HNEtMe adsorbed on bare cubic TaN(100), distorted, non-dissociative adsorption, θ = 0.65 nm⁻² / vdW-DF2 (remark: the thin slab distorts; the surface is metastable, as it has a lower form) / shortest bond length between an N atom of the adsorbate and an Ta atom of the surface: 2.45 Å